Simulation summary

Within optPBE-vdW, a (100) film of Pt4Ni5 (about 8 Å thick ({110} on the underlying cubic axes), with Co for the outermost Ni) is found to have a magnetic moment of 0.8 μB/atom. Within HISS, Cs2InCrI6 [Fm-3m] (remark: not the ground state) is found to have a magnetic moment of 0.3 μB/atom. Mg₂PtGdLa₅ [No. 38] was studied in GGA-PBEsol, where its magnetic moment equals 0.8 μB/atom. Within GGA-PBEsol, a (010)-oriented surface of NiRb₄O₄ [No. 12] (6.3 Å film) is found to have a magnetic moment of 0.2 μB/atom. Within GGA-PBEsol, NiPd₂Co₂ [No. 160] is found to have a magnetic moment of 0.9 μB/atom. Within GGA-PBEsol, a (010)-oriented surface of double perovskite IrCeSr₂O₆ (5.8 Å film) is found to have a magnetic moment of 0.1 μB/atom. PtVSe₃Te [No. 6] was studied in optB86b-vdW, where its magnetic moment equals 0.2 μB/atom. Within HSE06, a (110) film of GdCu2In (about 9 Å thick, with Lu for the outermost Gd) is found to have a magnetic moment of 0.9 μB/atom.